Simulation summary

crystal; system; functional; remark; mean energy of the second-lowest majority-spin Ce f level in the conduction band (above the valence band edge) [eV]; bottom of the second-lowest majority-spin Ce f level in the conduction band (above the valence band edge) [eV]; top of the second-lowest majority-spin Ce f level in the conduction band (above the valence band edge) [eV]; filling of the second-lowest majority-spin Ce f level in the conduction band [%]; share on Ce of the second-lowest majority-spin Ce f level in the conduction band [%]
InGaZnO4 (R3m) with Ce on 25% of the In sites (3.1×10²¹ cm⁻³); crystal with Ga and Zn in separate layers, periodic array of neutral dopants, at the undoped r2SCAN lattice, no spin-orbit coupling; r2SCAN; "not checked against measurements; dopant states pin the Fermi level, so the carrier count is an estimate"; 4.10; 4.04; 4.14; 0.0; 87